tetragonal YScAu2Cd2 [No. 123], -1.5% (110) biaxial strain by vdW-DF3-opt1 → density of states within about 0.2 eV of the Fermi level 0.475 states/eV per atom
cubic Ti3NbAl12 [No. 229] by r2SCAN → theoretical band gap 0.00 eV